{"compound": "Ga4NP2As", "space_group": "Cm", "system": "under biaxial strain of +2.4% in the (001) plane", "method": "r2SCAN meta-GGA", "lattice constant a [Å]": 12.60, "lattice constant b [Å]": 3.824, "lattice constant c [Å]": 6.375, "density [g/cm³]": 4.745, "mean distance to the nearest neighbour [Å]": 2.193, "shortest distance from P to its first shell of neighbours [Å]": 2.308}
{"compound": "PdInSb", "space_group": "P3m1", "method": "DFT (PBEsol)", "remark": "without LO-TO splitting", "highest zone-center phonon [cm⁻¹]": 169}
{"compound": "Ta2WMo", "space_group": "P4/mmm", "method": "rMS-RPBEl", "volume [Å³ per atom]": 16.6}
{"compound": "Ge", "space_group": "Cmcm", "method": "DFT (PBEsol)", "density of states within about 0.4 eV of the Fermi level [states/eV per atom]": 0.069, "highest zone-centre vibration of the computed cell [cm⁻¹]": 288.1}
{"compound": "LiAgPtSn", "space_group": "F-43m", "method": "PET-OMAD-S (machine-learned potential)", "remark": "without LO-TO splitting", "highest zone-center phonon [cm⁻¹]": 326}
{"compound": "full-Heusler CrCo2Al", "method": "PET-OMat-S (machine-learned potential)", "remark": "without LO-TO splitting", "highest zone-center phonon [cm⁻¹]": 346}
{"compound": "ZrCrN", "space_group": "P4/nmm", "method": "DFT (PBEsol)", "lowest optical phonon at the zone centre (negative if imaginary) [cm⁻¹]": 128.4}
{"compound": "Ga2SbS4", "space_group": "I4/m", "method": "HSE06 hybrid DFT", "remark": "doubtful: a missing or small moment may come from starting with too little spin, or none", "density of states within about 0.2 eV of the Fermi level [states/eV per atom]": 0.659}